DFT results

[r2SCAN] Ag2Ga5Al5 (C2/m): silver 4d density of states at the Fermi energy per eV per silver atom = 0.074, gallium 4s density of states at the Fermi energy per eV per gallium atom = 0.11, gallium 4p density of states at the Fermi energy per eV per gallium atom = 0.28, aluminum 3p density of states at the Fermi energy per eV per aluminum atom = 0.22